DFT results

Compound & Symmetry & Case & Theory & Result \\
\hline
cubic PtAg3 & No. 221 & Al_Pt, substituted fraction x = 1/8 & DFT (r2SCAN) & near-Fermi-level density of states (DOS, window half-width ≈ 0.4 eV) 0.250 states/eV per atom \\
monoclinic Y6BS5 & No. 12 & S_i[0], 36-atom host supercell & HSE03 & near-Fermi-level density of states (DOS, window half-width ≈ 0.4 eV) 0.295 states/eV per atom \\
monoclinic Co3PdNi6 & No. 11 & Ag_Pd, substituted fraction x = 1/4 & DFT (PBEsol) & near-Fermi-level density of states (DOS, window half-width ≈ 0.4 eV) 1.190 states/eV per atom; spin polarisation near the Fermi level -65.24 %; total spin moment ms of the cell 36.68 μB; largest single-site spin moment (m_max) 1.790 μB \\
tetragonal SnPb3 & No. 122 & - & MGGAC & near-Fermi-level density of states (DOS, window half-width ≈ 0.4 eV) 0.518 states/eV per atom \\
orthorhombic IrNi2CuAl4 & No. 25 & - & hybrid DFT (HSE06) & near-Fermi-level density of states (DOS, window half-width ≈ 0.4 eV) 0.226 states/eV per atom \\
tetragonal Ba2TiRuO6 & No. 123 & P_O (next to 2 Ru), substituted fraction x = 1/18 & DFT (r2SCAN) & near-Fermi-level density of states (DOS, window half-width ≈ 0.4 eV) 0.265 states/eV per atom \\
InSnBi & F-43m & Hg substituting for In, 1 in 8 & DFT (r2SCAN) & near-Fermi-level density of states (DOS, window half-width ≈ 0.4 eV) 0.434 states/eV per atom \\
monoclinic Sn5Ge5Si2 & No. 6 & - & MS-B86bl & near-Fermi-level density of states (DOS, window half-width ≈ 0.4 eV) 0.058 states/eV per atom \\
UReB3 & P63/mmc & La substituting for U, 1 in 6 & TM & near-Fermi-level density of states (DOS, window half-width ≈ 0.4 eV) 0.519 states/eV per atom \\
tetragonal W2IrPt & No. 123 & - & DFT (PBEsol) & near-Fermi-level density of states (DOS, window half-width ≈ 0.4 eV) 0.655 states/eV per atom \\
rhombohedral Nb3W3PtAl & No. 146 & - & r2SCAN+rVV10 & near-Fermi-level density of states (DOS, window half-width ≈ 0.4 eV) 0.981 states/eV per atom \\
Ba3Au8Sn3 & C2/m & Cu substituting for Au (8-fold site), 6.25% Cu & DFT (r2SCAN) & near-Fermi-level density of states (DOS, window half-width ≈ 0.4 eV) 0.394 states/eV per atom \\
Ca2AgIn8 & P4/mmm & neutral Ag vacancy, 44-atom cell & rev-vdW-DF2 & near-Fermi-level density of states (DOS, window half-width ≈ 0.4 eV) 0.461 states/eV per atom \\
orthorhombic Pd8Zn2As & No. 71 & - & SG4 & near-Fermi-level density of states (DOS, window half-width ≈ 0.4 eV) 0.505 states/eV per atom \\
hcp Ag & P63/mmc & Cu substituting for Ag, 1 in 36 & r2SCAN+SOC & near-Fermi-level density of states (DOS, window half-width ≈ 0.4 eV) 0.268 states/eV per atom \\
monoclinic SrCa2LaIr & No. 10 & Fe_Ir, substituted fraction x = 1/6 & BEEF-vdW & near-Fermi-level density of states (DOS, window half-width ≈ 0.4 eV) 0.837 states/eV per atom; spin polarisation near the Fermi level -6.91 %; largest single-site spin moment (m_max) 2.390 μB \\
monoclinic HfCu8In3 & No. 8 & Sn_In (next to 12 Cu, 3 Hf and 1 In), substituted fraction x = 1/9 & r2SCAN+SOC & near-Fermi-level density of states (DOS, window half-width ≈ 0.4 eV) 0.294 states/eV per atom \\
Ca2MgAu & P4/mmm & neutral Mg vacancy, 32-atom cell & r2SCAN+SOC & near-Fermi-level density of states (DOS, window half-width ≈ 0.4 eV) 0.631 states/eV per atom \\
tetragonal MgY2AlN & No. 123 & - & DFT (PBEsol) & near-Fermi-level density of states (DOS, window half-width ≈ 0.4 eV) 0.254 states/eV per atom \\
HfZr5C5 & P-1 & neutral N interstitial, 33-atom cell & DFT (PBEsol) & near-Fermi-level density of states (DOS, window half-width ≈ 0.4 eV) 0.257 states/eV per atom \\
monoclinic Zr6FeZn & No. 12 & V_Zn[0], 32-atom host supercell & HISS & near-Fermi-level density of states (DOS, window half-width ≈ 0.4 eV) 0.718 states/eV per atom; spin polarisation near the Fermi level 1.47 %; total spin moment ms of the cell 9.529 μB; largest single-site spin moment (m_max) 2.885 μB \\
Ba3Zn4Si4 & C2/m & Al substituting for Zn (4-fold site), 1 in 12 & HSE12s & near-Fermi-level density of states (DOS, window half-width ≈ 0.4 eV) 0.255 states/eV per atom \\
tetragonal TiPd5Si & No. 123 & Pd_i[0], 28-atom host supercell & r2SCAN+SOC & near-Fermi-level density of states (DOS, window half-width ≈ 0.4 eV) 0.333 states/eV per atom \\
HfV5 & P2/m & - & DFT (r2SCAN) & near-Fermi-level density of states (DOS, window half-width ≈ 0.4 eV) 1.535 states/eV per atom \\
Pd6InSb & P4/mmm & neutral In-on-Sb antisite, 32-atom cell & SCAN+rVV10 & near-Fermi-level density of states (DOS, window half-width ≈ 0.4 eV) 0.572 states/eV per atom \\
trigonal YCo2P2 & No. 164 & - & DFT-LDA & near-Fermi-level density of states (DOS, window half-width ≈ 0.4 eV) 0.686 states/eV per atom \\
Pb2HfNbO6 & I4mm & - & DFT (r2SCAN) & near-Fermi-level density of states (DOS, window half-width ≈ 0.4 eV) 0.397 states/eV per atom \\
orthorhombic Mn6B2Si & No. 71 & - & DFT (PBEsol) & near-Fermi-level density of states (DOS, window half-width ≈ 0.4 eV) 1.099 states/eV per atom \\
B2 NiMn & No. 221 & Ta_Ni, substituted fraction x = 1/16 & DFT (PBEsol) & near-Fermi-level density of states (DOS, window half-width ≈ 0.4 eV) 0.814 states/eV per atom; spin polarisation near the Fermi level -39.55 %; total spin moment ms of the cell 64.41 μB; largest single-site spin moment (m_max) 3.380 μB \\
orthorhombic Au3Sn & No. 63 & - & r2SCAN+SOC & near-Fermi-level density of states (DOS, window half-width ≈ 0.4 eV) 0.385 states/eV per atom \\
Magnéli phase Ti5O9 & - & - & vdW-DF2 & near-Fermi-level density of states (DOS, window half-width ≈ 0.4 eV) 0.576 states/eV per atom; spin polarisation near the Fermi level 22.14 %; largest single-site spin moment (m_max) 0.472 μB \\
La8As5S3 & R-3m & neutral La interstitial, 32-atom cell & r2SCAN+D3(BJ)-ATM+SOC & near-Fermi-level density of states (DOS, window half-width ≈ 0.4 eV) 0.402 states/eV per atom \\